Calculated properties

Al6As2PSb3 (No. 157)
functional: r2SCAN
volume: 25.6 Å³/atom

GeHf2O6 (No. 21)
functional: PBEsol
density: 4.473 g/cm³
mean distance to the nearest neighbour: 1.826 Å
lattice constant a: 5.993 Å
lattice constant b: 10.05 Å
lattice constant c: 6.480 Å
mean distance from Hf to its 4 nearest neighbours: 1.930 Å

orthorhombic PdSi, (010) face, 5.2 Å thick layer
functional: PBEsol
surface energy: 1.55 J/m2

CdBrCl (No. 8)
functional: PET-MAD-S 1.6+D3(BJ) (machine-learned potential)
highest zone-centre vibration of the computed cell: 216.2 cm⁻¹
energy of mixing from CdCl2 and CdBr2 in the R-3m structure: 3.327 meV/atom